Crystal  Symmetry  System  Method  Remark  Result
MgMoN2  #194  uniaxial strain ∥ [11-20]: -0.8%  DFT-PBEsol  without LO-TO splitting  top zone-centre optical mode 784 1/cm
NiTaF6  Fm-3m  -  DFT-r2SCAN  doubtful: two programs disagree under PBEsol  density of electronic states g(E) within roughly 0.2 eV on either side of the Fermi level 1.486 states/eV per atom